Computed values

With r2SCAN+rVV10, we obtain for a bilayer of α-In2Se3 (fourfold side down) in AbBcA CbBaC stacking (site order: bottom to top, uppercase = anion) (remark: not checked against measurements; rough, as the gap is nearly or fully closed; a layer's own planes slip at some shifts, so it may keep its form only by symmetry) a valence band maximum relative to the vacuum above (at 0.30 of the way from Γ to M) of -6.704 eV, a share of the valence band maximum on layer 1 from the bottom of 0.00 %, a share of the valence band maximum on layer 2 from the bottom of 100 %, a conduction band minimum relative to the vacuum above (at Γ) of -6.637 eV, a share of the conduction band minimum on layer 1 from the bottom of 92 % and a share of the conduction band minimum on layer 2 from the bottom of 8 %.
With HSE06 on r2SCAN+rVV10 geometries, we obtain for an AbA BcB-stacked MoS$_{2}$ bilayer at 0° twist (ε$_{xx}$ = ε$_{yy}$ = +2%, atomic planes listed from the bottom, A/B/C for anions and a/b/c for cations) (remark: not checked against measurements) a valence band maximum relative to the vacuum above (at Γ) of -5.858 eV, a share of the valence band maximum on layer 1 from the bottom of 46 %, a share of the valence band maximum on layer 2 from the bottom of 54 %, a conduction band minimum relative to the vacuum above (at K) of -4.636 eV, a share of the conduction band minimum on layer 1 from the bottom of 100 % and a share of the conduction band minimum on layer 2 from the bottom of 0.00 %.
Calculations on a 3-layer stack of BN in Ab Bc Cb stacking (site order: bottom to top, uppercase = anion) with rev-vdW-DF2 with spin-orbit coupling (remark: not checked against measurements) yield a valence band maximum relative to the vacuum above (at K) of -5.900 eV, a share of the valence band maximum on layer 1 from the bottom of 100 %, a share of the valence band maximum on layer 2 from the bottom of 0.00 %, a share of the valence band maximum on layer 3 from the bottom of 0.00 %, a conduction band minimum relative to the vacuum above (at M) of -1.700 eV and a share of the conduction band minimum on layer 1 from the bottom of 14 %.
With rev-vdW-DF2, we obtain for a 5-layer stack of WS2 in AbA BcB CbC BcB CbC stacking (site order: bottom to top, uppercase = anion) (remark: not checked against measurements) a valence band maximum relative to the vacuum above of -5.374 eV and a conduction band minimum relative to the vacuum above of -4.311 eV.
With rev-vdW-DF2, we obtain for a 5-layer stack of WSe2 in AbA CaC AbA BcB CbC stacking (site order: bottom to top, uppercase = anion) (remark: not checked against measurements) a valence band maximum relative to the vacuum above of -5.125 eV and a conduction band minimum relative to the vacuum above of -4.084 eV.
Calculations on an R-type H-MoTe$_{2}$ homobilayer with AbA BcB registry (ε$_{xx}$ = ε$_{yy}$ = -4%, atomic planes listed from the bottom, A/B/C for anions and a/b/c for cations) with optB86b-vdW (remark: not checked against measurements) yield a valence band maximum relative to the vacuum above of -4.706 eV and a conduction band minimum relative to the vacuum above of -4.038 eV.
Calculations on a 4-layer stack of InSe in AbbA BccB AbbA BccB stacking (site order: bottom to top, uppercase = anion) with r2SCAN+rVV10 (remark: not checked against measurements) yield a valence band maximum relative to the vacuum above (at 0.11 of the way from Γ to K) of -5.721 eV, a share of the valence band maximum on layer 1 from the bottom of 15 %, a share of the valence band maximum on layer 2 from the bottom of 34 %, a share of the valence band maximum on layer 3 from the bottom of 36 %, a share of the valence band maximum on layer 4 from the bottom of 15 % and a conduction band minimum relative to the vacuum above (at Γ) of -4.548 eV.
With rev-vdW-DF2 with spin-orbit coupling, we obtain for the AbA BcB AbA BcB AbA polytype of 5-layer MoSe$_{2}$ (site order: bottom to top, uppercase = anion) (remark: not checked against measurements) a valence band maximum relative to the vacuum above (at Γ) of -5.175 eV, a share of the valence band maximum on layer 1 from the bottom of 6 %, a share of the valence band maximum on layer 2 from the bottom of 27 %, a share of the valence band maximum on layer 3 from the bottom of 35 %, a share of the valence band maximum on layer 4 from the bottom of 27 % and a share of the valence band maximum on layer 5 from the bottom of 6 %.
With r2SCAN+rVV10, we obtain for a GaSe-type AlS monolayer on a polar α-In$_{2}$Se$_{3}$ monolayer (2×2 on √3×√3 cells, rotated by 30°, the polar layer strained to fit, the polar layer's dipole towards GaSe-type AlS, which lies on its fourfold side) (remark: not checked against measurements) a valence band maximum relative to the vacuum above (at 0.53 of the way from Γ to K in the supercell's folded zone) of -5.433 eV, a share of the valence band maximum on layer 1 from the bottom of 100 %, a share of the valence band maximum on layer 2 from the bottom of 0.00 %, a conduction band minimum relative to the vacuum above (at Γ in the supercell's folded zone) of -4.286 eV, a share of the conduction band minimum on layer 1 from the bottom of 97 % and a share of the conduction band minimum on layer 2 from the bottom of 3 %.
Calculations on Janus WSSe (S-W-Se from bottom to top) on monolayer MoSe$_{2}$ with AbA BaB stacking (stacking notation starts at the bottom, capitals mark anions, common in-plane lattice imposed on the layers) with LDA (remark: not checked against measurements) yield a valence band maximum relative to the vacuum above of -4.723 eV and a conduction band minimum relative to the vacuum above of -3.662 eV.